Crystal  Space group  Case  Theory  Remark  Result  expt.
Cu₂Hg₃P₁₀  R3m, No. 160  -  r2SCAN  -  rigidity modulus 47 GPa; tensile modulus 115 GPa  -
rhombohedral FeF₃  R3̄c, No. 167  transition: Néel  HSE06 fit to orders, Monte Carlo  -  Néel temperature from HSE06 energy mapping 354 K  Néel temperature = 363.12 K (rhombohedral, Mössbauer spectroscopy)
Sc₆SbSe₅  C2/m, No. 12  -  r²SCAN+rVV10  -  E_form -1.71 eV/atom  -
TiV₅  C2/m, No. 12  (201̄)-oriented surface  r2SCAN  -  specific surface energy 2.39 J m⁻²  -
Tl2B2Se7  C2/c  -  derived from the Wannier-Mott model (on r²SCAN's masses and permittivity) and from G0W0@r²SCAN  -  binding energy of the first singlet exciton normalised by the minimum vertical G0W0 gap 4.1 %  -
Na₂Mg₃F₈  C2/m, No. 12  -  r2SCAN  -  rigidity modulus 25 GPa; tensile modulus 65 GPa  -
orthorhombic perovskite GdGaO₃  -  -  HSE06  -  E_form -2.77 eV/atom  -
YRh5  P6/mmm  compare: mixture  PBEsol against the same mixture relaxed again  -  PBEsol energy relative to the mixture of competing phases 101 meV atom⁻¹  -
CdBe4Te5  I-4m2  -  r²SCAN+rVV10  -  E_form -0.44 eV/atom  -
LiCa₃RuO₆  R3̄c, No. 167  (011̄2)-oriented surface  r2SCAN  -  specific surface energy 1.18 J m⁻²  -
Li₂Mn(CO₃)(PO₄)  P1̄, No. 2  -  r²SCAN+U  the magnetic order is undecided  net magnetization 0.00 μB/atom  -
Mn3Ir5  Cmmm  -  r2SCAN  -  mean atomic volume 13.8 Å^3/atom  -
V₄AlC₃ MAX phase  -  -  r2SCAN  -  rigidity modulus 178 GPa; tensile modulus 425 GPa  -
TiVH₄  R3̄m, No. 166  -  r2SCAN  -  rigidity modulus 59 GPa; tensile modulus 153 GPa  -
NaCl-type YSb  -  -  PBEsol  -  bulk modulus B 66 GPa  bulk modulus = 58 GPa
ZrTi₂H₄  Fd3̄m, No. 227  -  PBEsol+DMFT at 600 K with a fixed double counting  -  proportion of states on the magnetic ions at the poorer edge of the DMFT band gap, defined as 0 if the gap is absent or set by a broad band 0.00 %  -
Ga3VO7  R3m  -  r2SCAN  -  mean atomic volume 11.9 Å^3/atom  -
Li3CuV4O12  C2  -  r2SCAN  -  volumetric mass density 3.44 g cm⁻³; energy above the convex hull of competing phases 23 meV atom⁻¹; E_coh 5.43 eV/atom  -
Sr2Pb2CuFeO6  Pnc2  -  r²SCAN+U  -  net magnetization 0.00 μB/atom  -
NaSrYH₆  P3, No. 143  -  derived from the RPA on formation and cohesion (on r²SCAN's orbitals)  -  formation energy per hydrogen atom in the random phase approximation -0.891 eV  -
CaCu₂O₂  I4₁/amd, No. 141  -  r²SCAN+rVV10  -  rigidity modulus 33 GPa; tensile modulus 89 GPa  -
YSc₂N₃  P3̄m1, No. 164  -  r²SCAN+rVV10  -  E_form -2.13 eV/atom  -
K₅Te₃  I4/m, No. 87  -  r2SCAN  -  bulk modulus B 17 GPa  -
chalcopyrite CdSnAs2  I-42d  -  r2SCAN  -  E_rel (α-NaFeO₂ type) 177 meV atom⁻¹  -
Cu₂ZnSiTe₂Se₂  C2, No. 5  -  r²SCAN+rVV10  -  mean atomic volume 23.4 Å^3/atom  -
chalcopyrite ZnGeP₂  I4̄2d, No. 122  (116)-oriented surface  r2SCAN  -  specific surface energy 0.97 J m⁻²  -
Cu2CdSiTe2S2  Fmm2  -  HSE06  -  calculated energy gap 1.19 eV  -
BaCaMgP₂  Cmc2₁, No. 36  -  r²SCAN+rVV10  -  E_form -1.28 eV/atom  -
LiSiB  F4̄3m, No. 216  -  r2SCAN  -  ΔE (ZrBeSi-type phase − this phase) 56 meV atom⁻¹  -
D03 Fe3Ga  Fm-3m  double counting: fixed, bands: pbesol, kelvin: 600  PBEsol+DMFT at 600 K with a fixed double counting  -  proportion of states on the magnetic ions at the poorer edge of the DMFT band gap, defined as 0 if the gap is absent or set by a broad band 0.00 %; average long-lived magnetic moment of the Fe atoms from DMFT 1.34 μ_B  -
Ba₃As₂O₆  P1̄, No. 2  -  HSE06  -  calculated Eg^dir 4.62 eV  -
CuGeAsTe  R3m  -  r²SCAN+rVV10  -  volumetric mass density 5.81 g cm⁻³; energy above the convex hull of competing phases 50 meV atom⁻¹; E_coh 3.48 eV/atom; DOS at EF 0.25 per eV per atom  -